| formula | symmetry | case | theory | remark | result |
|---|---|---|---|---|---|
| KTbTe2 | R-3m | - | HSE | 4f levels left out | theoretical band gap 1.96 eV |
| Pd2In2Ga(01-11) slab | P-3m1 | - | r²SCAN | on (01−11), with the saddle 0.04 eV below the gas | barrier to splitting gaseous H2S in r2SCAN 0.00 eV |
| Sr2CaTi3O9 | P4/mmm | - | r²SCAN | - | theoretical band gap 2.27 eV |
| CuGaOS | P4/nmm | - | r²SCAN | - | net magnetic moment 0.00 μB/atom |
| Sn4GeTe4Se | R3m | - | the study of doping limits (r2SCAN+rVV10, against HSE06's band edges) | - | n-type doping limit below the conduction-band bottom 0.59 eV; p-type doping limit above the valence-band top -0.74 eV |
| Mg2AuZn(11-2) slab | P2_1/m | - | RPBE | - | adsorption energy of H by RPBE 0.053 eV; adsorption energy of CO by RPBE -0.23 eV; adsorption energy of H less that of CO by RPBE 0.29 eV |
| Ca2(O2)F2 | C2/m | - | r²SCAN | - | density 3.18 g/cm³; energy above competing phases 5 meV/atom; cohesive energy 5.13 eV/atom |
| Cu2HgSnSe2S2 | C2 | - | the study of doping limits (r2SCAN+rVV10, against HSE06's band edges) | - | n-type doping limit below the conduction-band bottom 0.05 eV; p-type doping limit above the valence-band top -0.01 eV |
| ZnTi4N3 | P6_3/mmc | dilute solid solution of tin | r²SCAN | - | heat of solution of Sn -1.09 eV; heat of solution of Sn at saturation -0.86 eV; change of volume by one atom of Sn 3.4 Å³ |
| Ca3Bi2Se6 | R-3m | - | r2SCAN+rVV10 | - | bulk modulus 40 GPa |
| Mn2B3 | Cmcm | - | r²SCAN | the magnetic order is undecided | largest atomic moment 2.79 μB; magnetisation 0.00 T; size of the spin polarisation at Fermi level 0.00 %; lead of parallel spins over the best other order -4 meV per magnetic atom |
| GaSiO3 | I41/a | - | HSE | - | theoretical least direct gap 4.46 eV |
| SrPtSn | Pnma | - | r²SCAN | - | net magnetic moment 0.00 μB/atom |
| MgSbF5 | Pnma | - | HSE | - | theoretical least direct gap 5.99 eV; density 3.81 g/cm³; energy above competing phases 72 meV/atom |
| SrLa9Sn2O18 | P-3 | - | HSE | - | net magnetic moment 0.00 μB/atom |
| Pd13Te3(110) slab | Fd-3m | - | RPBE | - | adsorption energy of O by RPBE 1.40 eV; adsorption energy of OOH by RPBE 3.96 eV; adsorption energy of O less that of OOH by RPBE -2.56 eV |
| potassium orthostannate(10-1) slab | P-1 | - | r²SCAN | - | surface energy 0.38 J/m2 |
| Ca2Ga2O5 | Ima2 | - | HSE | - | theoretical band gap 4.02 eV |
| thortveitite-type magnesium diarsenate | C2/m | - | r2SCAN+rVV10 | - | theoretical band gap 4.31 eV |
| quadruple perovskite YCu3Fe4O12 | Im-3 | - | r²SCAN | - | formation energy -1.59 eV/atom |
| Sc5Ga2Sb | Cmcm | - | r²SCAN | - | formation energy -0.76 eV/atom |
| AgCuCdSiS4 | Pc | - | r²SCAN | - | shear modulus 23 GPa; Young's modulus 62 GPa |
| LiIn7Si4F24 | P-43m | - | PBE0 | - | net magnetic moment 0.00 μB/atom |
| Ga4TiO8 | Cmce | no spin | r²SCAN | - | theoretical band gap 2.74 eV |